First-principles data

| compound | symmetry | system | functional | r_min(Se–C), charge state q = -1 [angstrom] | magnitude of the Se displacement from its lattice site for defect charge -1 [angstrom] |
|---|---|---|---|---|---|
| C | Fd-3m | Se on C's site | r2SCAN | 1.82 | 0.27 |